Relaxed structures from a DFT study of the reaction O-Ru(C5H5)* + O3 → O-Ru(C5H5O3)* (oxidant's insertion; following O-H* + RuCp2 → O-Ru(C5H5)* + CpH; the grafted Ru is bonded to one O and one OH of the surface) on α-cristobalite SiO2(101) with 4.9 single silanols per nm²

They can include metastable forms and reference structures, such as a clean host or a free molecule. Learned potentials proposed many of the starting structures, and made any amorphous part.

A slab (C5H20O64RuSi32), relaxed in r2SCAN+rVV10 with the first 40 atoms held:
122
Lattice="12.8567 0 0 -2.0524 12.6918 0 0 0 27.5" pbc="T T F"
H 7.08 2.814 6
H 3.353 5.987 6
H -0.375 9.16 6
H 8.755 12.333 6
H 1.73 0.184 6.474
H 10.859 3.357 6.474
H 7.132 6.53 6.474
H 3.405 9.703 6.474
O 5.86 1.102 7.332
O 2.133 4.275 7.332
O 11.262 7.448 7.332
O 7.535 10.621 7.332
Si 6.589 2.542 7.355
Si 2.862 5.715 7.355
Si -0.866 8.888 7.355
Si 8.264 12.061 7.355
Si 2.254 0.295 7.843
O 9.267 0.518 7.773
Si 11.383 3.467 7.843
O 5.539 3.691 7.773
Si 7.656 6.64 7.843
O 1.812 6.864 7.773
Si 3.929 9.813 7.843
O 10.941 10.037 7.773
O 0 2.816 7.898
O 9.129 5.989 7.898
O 5.402 9.162 7.898
O 1.675 12.335 7.898
Si 5.232 0.017 8.345
O 2.383 1.84 8.29
Si 1.505 3.19 8.345
O 11.512 5.013 8.29
Si 10.634 6.363 8.345
O 7.785 8.186 8.29
Si 6.907 9.536 8.345
O 4.058 11.358 8.29
O 7.806 2.577 8.414
O 4.078 5.75 8.414
O 0.351 8.923 8.414
O 9.481 12.096 8.414
Si 9.105 1.72 8.852
O 10.406 2.676 8.864
Si 5.376 4.889 8.853
O 6.679 5.847 8.864
Si 1.652 8.067 8.858
O 2.956 9.019 8.861
Si 10.781 11.238 8.853
O -0.778 12.197 8.862
O 5.274 0.69 9.801
O 1.519 3.823 9.831
O 10.648 7.001 9.826
O 6.9 10.173 9.83
O 5.179 4.296 10.343
O 8.92 1.15 10.356
O 1.479 7.513 10.368
O 10.585 10.663 10.35
O 1.695 11.714 11.118
Si 4.531 0.431 11.203
O 9.145 5.378 11.246
O -0.003 2.225 11.26
Si 0.838 3.611 11.274
Si 9.956 6.781 11.261
O 5.448 8.537 11.289
Si 6.233 9.952 11.278
O 3.52 1.654 11.497
O -0.135 4.86 11.596
O 8.955 8.008 11.58
O 5.217 11.165 11.618
Si 9.369 1.385 11.894
Si 5.617 4.511 11.888
Si 1.91 7.785 11.911
Si 11.066 10.898 11.882
O -0.323 10.308 12.145
O 10.828 0.775 12.193
O 7.097 3.93 12.162
O 5.713 6.082 12.235
O 3.366 7.16 12.233
O -1.702 12.473 12.227
O 5.693 0.48 12.338
O 9.478 2.953 12.255
O 2.03 9.349 12.258
Si 12.382 1.155 12.391
O 1.982 3.585 12.42
Si 8.64 4.328 12.381
O 11.104 6.791 12.402
Si 4.932 7.48 12.415
O 7.404 9.993 12.398
Si 1.225 10.763 12.375
Si 3.308 2.697 12.719
Si -0.4 5.97 12.747
Si 8.732 9.127 12.732
Si 4.955 12.335 12.701
O 8.295 0.606 12.834
O 4.567 3.713 12.828
O 0.833 7.012 12.85
O 10.002 10.12 12.834
O 1.575 11.568 13.701
O 8.877 5.007 13.846
O -0.212 1.804 13.863
O 5.236 8.093 13.893
H 3.271 0.915 14.067
O 3.014 1.856 14.08
H 6.17 8.114 14.146
O 8.379 8.391 14.147
H 0.704 1.75 14.172
H 9.784 4.964 14.177
O -0.726 5.237 14.166
O 4.596 11.653 14.171
H -0.321 4.379 14.327
H 8.759 7.519 14.298
H 5.293 11.127 14.579
H 2.966 7.947 15.206
Ru 2.744 10.755 15.185
H 0.528 9.055 15.632
C 2.753 8.786 15.85
C 1.459 9.378 16.075
C 3.727 9.513 16.614
H 4.784 9.297 16.655
C 1.647 10.505 16.933
C 3.053 10.586 17.262
H 0.879 11.189 17.263
H 3.512 11.347 17.875

A slab (C5H20O67RuSi32, net moment 1.2 μB), relaxed in r2SCAN+rVV10 with the first 40 atoms held:
125
Lattice="12.8567 0 0 -2.0524 12.6918 0 0 0 27.5" pbc="T T F"
H 7.08 2.814 6
H 3.353 5.987 6
H -0.375 9.16 6
H 8.755 12.333 6
H 1.73 0.184 6.474
H 10.859 3.357 6.474
H 7.132 6.53 6.474
H 3.405 9.703 6.474
O 5.86 1.102 7.332
O 2.133 4.275 7.332
O 11.262 7.448 7.332
O 7.535 10.621 7.332
Si 6.589 2.542 7.355
Si 2.862 5.715 7.355
Si -0.866 8.888 7.355
Si 8.264 12.061 7.355
Si 2.254 0.295 7.843
O 9.267 0.518 7.773
Si 11.383 3.467 7.843
O 5.539 3.691 7.773
Si 7.656 6.64 7.843
O 1.812 6.864 7.773
Si 3.929 9.813 7.843
O 10.941 10.037 7.773
O 0 2.816 7.898
O 9.129 5.989 7.898
O 5.402 9.162 7.898
O 1.675 12.335 7.898
Si 5.232 0.017 8.345
O 2.383 1.84 8.29
Si 1.505 3.19 8.345
O 11.512 5.013 8.29
Si 10.634 6.363 8.345
O 7.785 8.186 8.29
Si 6.907 9.536 8.345
O 4.058 11.358 8.29
O 7.806 2.577 8.414
O 4.078 5.75 8.414
O 0.351 8.923 8.414
O 9.481 12.096 8.414
Si 9.102 1.719 8.851
O 10.407 2.67 8.866
Si 5.381 4.891 8.853
O 6.678 5.853 8.863
Si 1.652 8.065 8.854
O 2.953 9.023 8.862
Si 10.779 11.238 8.853
O -0.775 12.193 8.862
O 5.284 0.673 9.812
O 10.644 7.035 9.805
O 6.933 10.18 9.824
O 1.48 3.793 9.851
O 8.872 1.145 10.345
O 5.217 4.306 10.35
O 1.492 7.492 10.359
O 10.583 10.666 10.352
O 1.644 11.769 11.148
Si 4.535 0.459 11.216
O 9.233 5.354 11.235
Si 9.978 6.793 11.246
O 5.435 8.548 11.24
Si 0.865 3.634 11.341
Si 6.243 9.947 11.253
O 0.025 2.252 11.424
O 3.573 1.706 11.517
O 8.926 7.985 11.566
O 5.223 11.165 11.564
O -0.081 4.902 11.679
Si 9.375 1.352 11.87
Si 5.684 4.544 11.885
Si 1.927 7.779 11.895
Si 11.041 10.9 11.89
O 10.822 0.688 12.075
O -0.343 10.288 12.149
O 9.508 2.912 12.247
O 7.165 3.972 12.166
O 5.767 6.122 12.212
O 3.387 7.175 12.236
O 2.057 9.365 12.181
Si 1.199 10.734 12.325
O -1.708 12.462 12.261
O 5.68 0.424 12.373
O 2.06 3.625 12.434
Si 8.723 4.318 12.384
O 11.142 6.878 12.352
Si 4.955 7.497 12.385
O 7.384 9.97 12.403
Si 12.336 1.128 12.464
Si 8.718 9.1 12.722
Si 4.971 12.305 12.671
O 8.296 0.582 12.829
Si 3.385 2.752 12.751
O 4.642 3.77 12.839
Si -0.399 6.039 12.801
O 9.984 10.096 12.827
O 0.848 7.081 12.872
O 1.567 11.462 13.721
O 9.001 5 13.836
O 5.286 8.147 13.85
O 12.351 1.623 13.989
H 3.274 0.961 14.079
O 3.228 1.925 14.131
H 9.928 5.003 14.129
H 6.223 8.106 14.098
O 8.362 8.358 14.135
O 4.646 11.512 14.118
O -0.842 5.42 14.218
H 8.762 7.494 14.29
H 0.164 2.2 14.395
H 5.35 10.905 14.383
H -0.216 4.821 14.713
Ru 2.781 10.624 15.023
H 3.093 7.759 15.1
O 2.114 5.382 15.259
O 0.723 3.667 15.382
H 0.633 8.809 15.357
O 1.974 4.135 15.518
C 2.831 8.601 15.721
C 1.518 9.164 15.865
C 3.729 9.355 16.53
H 4.795 9.193 16.586
C 1.62 10.305 16.721
H 0.82 10.97 17.008
C 3.007 10.426 17.122
H 3.411 11.202 17.753

A slab (C5H20O67RuSi32), relaxed in r2SCAN+rVV10 with the first 40 atoms held:
125
Lattice="12.8567 0 0 -2.0524 12.6918 0 0 0 27.5" pbc="T T F"
H 7.08 2.814 6
H 3.353 5.987 6
H -0.375 9.16 6
H 8.755 12.333 6
H 1.73 0.184 6.474
H 10.859 3.357 6.474
H 7.132 6.53 6.474
H 3.405 9.703 6.474
O 5.86 1.102 7.332
O 2.133 4.275 7.332
O 11.262 7.448 7.332
O 7.535 10.621 7.332
Si 6.589 2.542 7.355
Si 2.862 5.715 7.355
Si -0.866 8.888 7.355
Si 8.264 12.061 7.355
Si 2.254 0.295 7.843
O 9.267 0.518 7.773
Si 11.383 3.467 7.843
O 5.539 3.691 7.773
Si 7.656 6.64 7.843
O 1.812 6.864 7.773
Si 3.929 9.813 7.843
O 10.941 10.037 7.773
O 0 2.816 7.898
O 9.129 5.989 7.898
O 5.402 9.162 7.898
O 1.675 12.335 7.898
Si 5.232 0.017 8.345
O 2.383 1.84 8.29
Si 1.505 3.19 8.345
O 11.512 5.013 8.29
Si 10.634 6.363 8.345
O 7.785 8.186 8.29
Si 6.907 9.536 8.345
O 4.058 11.358 8.29
O 7.806 2.577 8.414
O 4.078 5.75 8.414
O 0.351 8.923 8.414
O 9.481 12.096 8.414
Si 9.104 1.719 8.85
O 10.407 2.673 8.865
Si 5.378 4.89 8.853
O 6.678 5.85 8.863
Si 1.654 8.066 8.851
O 2.953 9.025 8.861
Si 10.781 11.237 8.851
O -0.777 12.196 8.861
O 5.271 0.685 9.809
O 1.489 3.813 9.838
O 10.647 7.005 9.823
O 6.918 10.182 9.825
O 8.897 1.14 10.347
O 5.194 4.299 10.346
O 10.592 10.647 10.343
O 1.499 7.491 10.351
O 1.65 11.768 11.143
Si 4.528 0.463 11.215
O 9.167 5.368 11.249
O 0.006 2.255 11.349
Si 0.835 3.648 11.308
Si 9.967 6.778 11.263
O 5.452 8.542 11.26
Si 6.244 9.95 11.265
O 3.552 1.701 11.53
O -0.119 4.909 11.631
O 8.952 8.002 11.576
O 5.219 11.162 11.591
Si 9.377 1.363 11.878
Si 5.652 4.527 11.884
Si 1.938 7.787 11.883
Si 11.063 10.895 11.874
O 10.827 0.72 12.133
O 9.497 2.928 12.241
O 7.126 3.93 12.158
O 5.759 6.102 12.213
O 3.391 7.168 12.227
O 2.073 9.369 12.171
O -0.325 10.29 12.151
O -1.688 12.47 12.197
Si 1.22 10.74 12.336
O 5.681 0.444 12.363
Si 12.366 1.134 12.414
O 2.012 3.639 12.42
Si 8.675 4.31 12.382
O 11.106 6.803 12.403
Si 4.959 7.486 12.395
O 7.401 9.987 12.398
Si 3.33 2.761 12.743
Si 8.734 9.121 12.726
Si 4.966 12.319 12.683
O 8.297 0.593 12.829
O 4.601 3.76 12.84
Si -0.38 6.023 12.792
O 0.846 7.087 12.842
O 10.001 10.119 12.827
O 1.59 11.468 13.721
O 12.501 1.671 13.933
O 8.922 4.971 13.851
O 5.276 8.115 13.866
H 3.293 1.011 14.13
O 3.051 1.948 14.12
H 6.211 8.096 14.122
O 8.379 8.393 14.145
H 0.515 1.943 14.244
H 9.816 4.888 14.21
O -0.645 5.368 14.236
O 4.639 11.584 14.151
H 8.805 7.548 14.327
H 5.377 11.079 14.513
H 0.139 5.31 14.844
Ru 2.795 10.652 15.076
H 3.078 7.78 15.159
H 0.636 8.862 15.465
O 1.597 5.503 15.634
C 2.838 8.625 15.785
C 1.539 9.211 15.947
H 4.829 9.203 16.597
C 3.766 9.387 16.552
O 1.314 5.965 16.845
C 1.67 10.349 16.802
H 0.88 11.015 17.113
C 3.065 10.458 17.169
O 2.291 6.505 17.467
H 3.491 11.228 17.795

A slab (C5H20O67RuSi32), relaxed in r2SCAN+rVV10 with the first 40 atoms held:
125
Lattice="12.8567 0 0 -2.0524 12.6918 0 0 0 27.5" pbc="T T F"
H 7.08 2.814 6
H 3.353 5.987 6
H -0.375 9.16 6
H 8.755 12.333 6
H 1.73 0.184 6.474
H 10.859 3.357 6.474
H 7.132 6.53 6.474
H 3.405 9.703 6.474
O 5.86 1.102 7.332
O 2.133 4.275 7.332
O 11.262 7.448 7.332
O 7.535 10.621 7.332
Si 6.589 2.542 7.355
Si 2.862 5.715 7.355
Si -0.866 8.888 7.355
Si 8.264 12.061 7.355
Si 2.254 0.295 7.843
O 9.267 0.518 7.773
Si 11.383 3.467 7.843
O 5.539 3.691 7.773
Si 7.656 6.64 7.843
O 1.812 6.864 7.773
Si 3.929 9.813 7.843
O 10.941 10.037 7.773
O 0 2.816 7.898
O 9.129 5.989 7.898
O 5.402 9.162 7.898
O 1.675 12.335 7.898
Si 5.232 0.017 8.345
O 2.383 1.84 8.29
Si 1.505 3.19 8.345
O 11.512 5.013 8.29
Si 10.634 6.363 8.345
O 7.785 8.186 8.29
Si 6.907 9.536 8.345
O 4.058 11.358 8.29
O 7.806 2.577 8.414
O 4.078 5.75 8.414
O 0.351 8.923 8.414
O 9.481 12.096 8.414
Si 9.103 1.718 8.859
O 10.408 2.673 8.863
Si 5.377 4.891 8.853
O 6.68 5.846 8.864
Si 1.648 8.066 8.852
O 2.954 9.017 8.865
Si 10.782 11.239 8.852
O -0.775 12.197 8.863
O 5.266 0.699 9.796
O 1.532 3.822 9.829
O 10.674 6.996 9.824
O 6.895 10.152 9.842
O 5.173 4.316 10.35
O 8.913 1.16 10.367
O 1.429 7.505 10.352
O 10.607 10.674 10.356
O 1.777 11.676 11.147
Si 4.581 0.421 11.219
O 0.035 2.18 11.235
O 9.187 5.342 11.225
Si 0.851 3.58 11.265
Si 9.984 6.754 11.255
O 5.472 8.522 11.344
Si 6.269 9.933 11.316
O 3.526 1.601 11.545
O -0.143 4.807 11.597
O 8.98 7.976 11.563
O 5.265 11.147 11.677
Si 9.366 1.368 11.912
Si 5.633 4.515 11.89
Si 1.914 7.707 11.883
Si 11.084 10.893 11.889
O 7.114 3.919 12.126
O 3.37 7.057 12.1
O -0.288 10.314 12.141
O 10.839 0.76 12.167
O 5.744 0.483 12.331
O 9.49 2.937 12.289
O 5.734 6.073 12.289
O 2.05 9.268 12.279
Si 1.272 10.688 12.34
O -1.684 12.461 12.272
Si 12.386 1.143 12.381
O 1.997 3.567 12.41
Si 8.653 4.314 12.368
O 11.132 6.76 12.395
Si 4.903 7.452 12.425
O 7.458 9.926 12.415
Si 3.326 2.694 12.724
Si -0.393 5.917 12.75
O 4.59 3.698 12.823
Si 8.793 9.067 12.752
O 10.043 10.094 12.833
Si 4.976 12.3 12.789
O 8.317 0.592 12.869
O 0.857 6.943 12.851
O 1.626 11.473 13.713
O -0.227 1.841 13.839
O 8.849 5.037 13.821
O 4.988 8.04 13.929
H 3.306 0.978 14.134
O 3.024 1.904 14.121
H 8.59 7.335 14.147
H 0.686 1.805 14.155
H 9.749 5.024 14.174
O -0.706 5.178 14.168
O 8.625 8.299 14.167
H 5.746 8.562 14.243
O 4.611 11.641 14.217
H -0.42 4.261 14.255
H 5.757 10.702 14.96
Ru 2.936 11.006 15.097
O 7.711 10.748 15.306
H 1.569 8.549 15.449
O 6.326 10.012 15.407
O 7.661 11.901 15.734
C 2.05 9.33 16.021
H 4.191 8.644 16.072
C 3.457 9.377 16.363
H 0.407 10.793 16.422
C 1.433 10.492 16.568
C 3.679 10.565 17.11
C 2.447 11.281 17.189
H 4.643 10.93 17.43
H 2.306 12.253 17.635

A slab (C5H20O67RuSi32, net moment 1.2 μB), relaxed in r2SCAN+rVV10 with the first 40 atoms held:
125
Lattice="12.8567 0 0 -2.0524 12.6918 0 0 0 27.5" pbc="T T F"
H 7.08 2.814 6
H 3.353 5.987 6
H -0.375 9.16 6
H 8.755 12.333 6
H 1.73 0.184 6.474
H 10.859 3.357 6.474
H 7.132 6.53 6.474
H 3.405 9.703 6.474
O 5.86 1.102 7.332
O 2.133 4.275 7.332
O 11.262 7.448 7.332
O 7.535 10.621 7.332
Si 6.589 2.542 7.355
Si 2.862 5.715 7.355
Si -0.866 8.888 7.355
Si 8.264 12.061 7.355
Si 2.254 0.294 7.843
O 9.266 0.518 7.774
Si 11.383 3.467 7.843
O 5.539 3.691 7.774
Si 7.656 6.64 7.843
O 1.812 6.864 7.774
Si 3.929 9.813 7.843
O 10.942 10.037 7.774
O 0 2.816 7.898
O 9.129 5.989 7.898
O 5.402 9.162 7.898
O 1.675 12.335 7.898
Si 5.232 0.017 8.345
O 2.383 1.84 8.29
Si 1.505 3.19 8.345
O 11.512 5.013 8.29
Si 10.634 6.363 8.345
O 7.785 8.186 8.29
Si 6.907 9.536 8.345
O 4.058 11.358 8.29
O 7.806 2.577 8.414
O 4.078 5.75 8.414
O 0.351 8.923 8.414
O 9.48 12.096 8.414
Si 9.102 1.719 8.851
O 10.408 2.67 8.866
Si 5.38 4.891 8.853
O 6.677 5.853 8.863
Si 1.652 8.065 8.855
O 2.953 9.023 8.862
Si 10.78 11.238 8.854
O -0.776 12.194 8.862
O 5.283 0.677 9.811
O 1.482 3.795 9.85
O 10.645 7.036 9.804
O 6.926 10.181 9.825
O 8.874 1.144 10.345
O 5.218 4.3 10.347
O 1.494 7.489 10.358
O 10.586 10.667 10.353
O 1.648 11.768 11.143
Si 4.535 0.46 11.214
O 9.23 5.359 11.234
Si 9.978 6.796 11.245
O 5.436 8.551 11.249
Si 0.866 3.636 11.341
Si 6.243 9.951 11.258
O 0.028 2.252 11.421
O 3.569 1.705 11.517
O 8.929 7.989 11.565
O 5.223 11.167 11.577
O -0.081 4.902 11.678
Si 9.38 1.356 11.868
Si 5.686 4.54 11.881
Si 1.929 7.776 11.894
Si 11.047 10.901 11.891
O 10.825 0.691 12.075
O 9.514 2.917 12.241
O 7.166 3.968 12.164
O 5.769 6.119 12.202
O 3.389 7.171 12.238
O 2.06 9.362 12.176
O -0.338 10.292 12.152
Si 1.207 10.734 12.322
O -1.704 12.464 12.261
O 5.681 0.431 12.369
O 2.061 3.627 12.435
Si 8.724 4.32 12.381
O 11.142 6.878 12.351
Si 4.957 7.493 12.387
O 7.389 9.975 12.403
Si 12.339 1.13 12.463
Si 8.722 9.104 12.723
Si 4.973 12.317 12.675
O 8.301 0.591 12.83
Si 3.385 2.752 12.75
O 4.644 3.768 12.838
Si -0.399 6.039 12.8
O 9.99 10.098 12.828
O 0.85 7.079 12.872
O 1.587 11.46 13.714
O 9 4.999 13.835
O 5.287 8.127 13.857
O 12.355 1.627 13.987
H 3.284 0.964 14.082
O 3.225 1.927 14.131
H 9.927 5.002 14.128
H 6.226 8.102 14.099
O 8.367 8.363 14.136
O 4.649 11.553 14.137
O -0.843 5.42 14.217
H 8.769 7.5 14.292
H 0.171 2.203 14.392
H 5.39 11.029 14.469
H -0.219 4.825 14.719
Ru 2.799 10.616 15.017
H 3.093 7.747 15.082
O 2.088 5.405 15.331
H 0.64 8.81 15.35
O 0.721 3.67 15.383
O 1.969 4.144 15.521
C 2.837 8.59 15.705
C 1.529 9.158 15.856
C 3.742 9.336 16.515
H 4.807 9.165 16.568
C 1.64 10.297 16.715
H 0.844 10.966 17.005
C 3.028 10.408 17.113
H 3.439 11.178 17.749

A slab (C5H20O64RuSi32), relaxed in r2SCAN+rVV10 with the first 40 atoms held:
122
Lattice="12.8567 0 0 -2.0524 12.6918 0 0 0 27.5" pbc="T T F"
H 7.08 2.814 6
H 3.353 5.987 6
H -0.375 9.16 6
H 8.755 12.333 6
H 1.73 0.184 6.474
H 10.859 3.357 6.474
H 7.132 6.53 6.474
H 3.405 9.703 6.474
O 5.86 1.102 7.332
O 2.133 4.275 7.332
O 11.262 7.448 7.332
O 7.535 10.621 7.332
Si 6.589 2.542 7.355
Si 2.862 5.715 7.355
Si -0.866 8.888 7.355
Si 8.264 12.061 7.355
Si 2.254 0.295 7.843
O 9.267 0.518 7.773
Si 11.383 3.467 7.843
O 5.539 3.691 7.773
Si 7.656 6.64 7.843
O 1.812 6.864 7.773
Si 3.929 9.813 7.843
O 10.941 10.037 7.773
O 0 2.816 7.898
O 9.129 5.989 7.898
O 5.402 9.162 7.898
O 1.675 12.335 7.898
Si 5.232 0.017 8.345
O 2.383 1.84 8.29
Si 1.505 3.19 8.345
O 11.512 5.013 8.29
Si 10.634 6.363 8.345
O 7.785 8.186 8.29
Si 6.907 9.536 8.345
O 4.058 11.358 8.29
O 7.806 2.577 8.414
O 4.078 5.75 8.414
O 0.351 8.923 8.414
O 9.481 12.096 8.414
Si 9.105 1.72 8.851
O 10.406 2.676 8.864
Si 5.377 4.889 8.853
O 6.678 5.848 8.864
Si 1.652 8.067 8.858
O 2.956 9.019 8.861
Si 10.781 11.238 8.853
O -0.778 12.197 8.862
O 5.273 0.69 9.801
O 1.519 3.824 9.831
O 10.648 7.003 9.825
O 6.897 10.173 9.831
O 5.182 4.294 10.343
O 8.921 1.149 10.355
O 1.478 7.511 10.367
O 10.588 10.662 10.351
O 1.694 11.716 11.122
Si 4.53 0.433 11.204
O 9.142 5.383 11.244
O -0.003 2.227 11.26
Si 0.838 3.613 11.274
Si 9.955 6.785 11.259
O 5.444 8.542 11.294
Si 6.231 9.956 11.281
O 3.519 1.657 11.495
O -0.135 4.862 11.595
O 8.955 8.014 11.578
O 5.217 11.171 11.622
Si 9.372 1.388 11.892
Si 5.618 4.512 11.887
Si 1.909 7.784 11.91
Si 11.067 10.9 11.883
O 10.829 0.777 12.194
O 9.481 2.958 12.248
O 7.099 3.933 12.166
O 5.714 6.084 12.229
O 3.364 7.158 12.231
O -0.322 10.311 12.15
O -1.701 12.476 12.225
O 5.692 0.485 12.337
O 2.03 9.348 12.254
Si 12.383 1.157 12.391
O 1.982 3.588 12.42
Si 8.642 4.331 12.38
O 11.103 6.795 12.4
Si 4.93 7.48 12.416
O 7.404 9.996 12.399
Si 1.228 10.763 12.377
Si 3.308 2.699 12.718
Si -0.402 5.972 12.745
Si 8.732 9.131 12.731
Si 4.955 12.343 12.702
O 8.296 0.614 12.834
O 4.568 3.715 12.827
O 0.831 7.012 12.85
O 10.002 10.123 12.834
O 1.582 11.564 13.705
O 8.886 5.008 13.845
O -0.21 1.805 13.863
O 5.232 8.084 13.896
H 3.275 0.919 14.07
O 3.014 1.859 14.079
H 6.166 8.114 14.147
O 8.38 8.392 14.145
H 0.706 1.752 14.172
H 9.796 4.971 14.168
O -0.735 5.239 14.163
O 4.6 11.67 14.176
H -0.326 4.383 14.329
H 8.761 7.52 14.295
H 5.31 11.185 14.607
H 2.954 7.947 15.189
Ru 2.756 10.756 15.19
H 0.532 9.072 15.665
C 2.758 8.784 15.843
C 1.473 9.385 16.092
H 4.806 9.274 16.616
C 3.75 9.498 16.596
C 1.685 10.505 16.954
C 3.096 10.573 17.262
H 0.93 11.194 17.301
H 3.57 11.324 17.875

A slab (C5H20O64RuSi32), relaxed in r2SCAN+rVV10 with the first 40 atoms held:
122
Lattice="12.8567 0 0 -2.0524 12.6918 0 0 0 27.5" pbc="T T F"
H 7.08 2.814 6
H 3.353 5.987 6
H -0.375 9.16 6
H 8.755 12.333 6
H 1.73 0.184 6.474
H 10.859 3.357 6.474
H 7.132 6.53 6.474
H 3.405 9.703 6.474
O 5.86 1.102 7.332
O 2.133 4.275 7.332
O 11.262 7.448 7.332
O 7.535 10.621 7.332
Si 6.589 2.542 7.355
Si 2.862 5.715 7.355
Si -0.866 8.888 7.355
Si 8.264 12.061 7.355
Si 2.254 0.294 7.843
O 9.266 0.518 7.774
Si 11.383 3.467 7.843
O 5.539 3.691 7.774
Si 7.656 6.64 7.843
O 1.812 6.864 7.774
Si 3.929 9.813 7.843
O 10.942 10.037 7.774
O 0 2.816 7.898
O 9.129 5.989 7.898
O 5.402 9.162 7.898
O 1.675 12.335 7.898
Si 5.232 0.017 8.345
O 2.383 1.84 8.29
Si 1.505 3.19 8.345
O 11.512 5.013 8.29
Si 10.634 6.363 8.345
O 7.785 8.186 8.29
Si 6.907 9.536 8.345
O 4.058 11.358 8.29
O 7.806 2.577 8.414
O 4.078 5.75 8.414
O 0.351 8.923 8.414
O 9.48 12.096 8.414
Si 9.099 1.72 8.848
Si 5.377 4.89 8.849
O 10.408 2.669 8.867
O 6.679 5.848 8.864
Si 1.653 8.067 8.854
O 2.956 9.019 8.862
Si 10.78 11.239 8.86
O -0.778 12.197 8.862
O 5.274 0.694 9.8
O 1.532 3.791 9.847
O 10.666 6.981 9.837
O 6.916 10.18 9.827
O 8.846 1.157 10.342
O 5.177 4.297 10.335
O 1.488 7.498 10.36
O 10.594 10.684 10.367
O 1.717 11.71 11.119
Si 4.556 0.425 11.214
O 9.21 5.302 11.242
O 0.039 2.195 11.327
Si 0.894 3.571 11.309
Si 9.999 6.716 11.277
O 5.498 8.506 11.264
Si 6.269 9.927 11.278
O 3.553 1.643 11.541
O -0.085 4.824 11.625
O 8.985 7.925 11.621
O 5.238 11.116 11.646
Si 9.374 1.324 11.859
Si 5.658 4.5 11.865
Si 1.963 7.776 11.886
Si 11.085 10.88 11.905
O 10.831 0.663 11.993
O 7.132 3.877 12.088
O -0.293 10.297 12.131
O 5.79 6.068 12.22
O 3.417 7.135 12.188
O 2.074 9.338 12.228
O 5.734 0.454 12.33
O 9.518 2.881 12.285
O -1.714 12.438 12.33
Si 12.336 1.107 12.396
Si 8.669 4.255 12.361
O 11.146 6.702 12.423
Si 4.983 7.453 12.39
O 7.451 9.95 12.386
Si 1.257 10.745 12.366
O 2.032 3.551 12.458
Si 8.764 9.073 12.744
Si 4.979 12.299 12.714
O 8.336 0.55 12.84
Si 3.379 2.69 12.77
O 4.612 3.743 12.827
Si -0.318 5.952 12.756
O 10.046 10.047 12.839
O 0.898 7.01 12.85
O 1.616 11.522 13.703
O 8.847 4.946 13.833
O 12.404 1.699 13.902
O 5.259 8.07 13.872
H -0.427 2.651 14.031
H 3.284 0.933 14.133
H 6.189 8.1 14.138
O 3.261 1.903 14.171
O -0.525 5.211 14.203
O 8.394 8.36 14.168
O 4.615 11.641 14.194
H 9.695 4.803 14.265
H 8.745 7.475 14.31
H 5.321 11.147 14.623
H 0.163 5.336 14.859
H 2.954 7.922 15.173
Ru 2.77 10.727 15.196
H 0.534 9.069 15.647
C 2.759 8.754 15.834
C 1.477 9.362 16.085
H 4.808 9.223 16.619
C 3.753 9.455 16.597
C 1.695 10.475 16.956
C 3.105 10.528 17.27
H 0.945 11.171 17.301
H 3.583 11.272 17.889
